DFT results

| formula | system | theory | remark | surface stress f along the 6.08 Å cell axis (f > 0 for tension) [N/m] | surface stress perpendicular to the 6.08 Å cell edge (tensile positive) [N/m] | magnitude of the shear component of the surface stress along the 6.08 Å axis [N/m] |
|---|---|---|---|---|---|---|
| freestanding Ga2O3 membrane with (001) faces and 6 cation layers, taken from the β polymorph (C2/m) | indexed on a 12.2 × 3.0 × 5.8 Å cell, 2×1 cell, with 2 × (O replaced by 2 F) on each face per 37 Å² cell | r2SCAN+rVV10 | not checked against measurements | -0.32 | 0.44 | 0.00 |